Computed values

ordered Sc1.5Ga0.5N (space group P6_3/mmc)
functional: r²SCAN
mass per unit volume: 4.52 g/cm3
E_hull (compound itself excluded from the hull): 39 meV atom⁻¹
atomization energy per atom: 5.73 eV/atom
density of states at the Fermi level: 0.32 per eV per atom

Cr2ZrO8 (space group P-3m1)
functional: r2SCAN+rVV10
mass per unit volume: 3.57 g/cm3
E_hull (compound itself excluded from the hull): -14 meV atom⁻¹
atomization energy per atom: 5.59 eV/atom

Bi3 Ca4 La1 O1 (space group P-31m)
functional: r²SCAN
mass per unit volume: 6.23 g/cm3
atomization energy per atom: 3.92 eV/atom
density of states at the Fermi level: 0.043 per eV per atom

ordered Ag2Te0.5Se2.5 (space group P-1)
functional: r2SCAN+rVV10
mass per unit volume: 6.57 g/cm3
E_hull (compound itself excluded from the hull): 54 meV atom⁻¹
atomization energy per atom: 2.91 eV/atom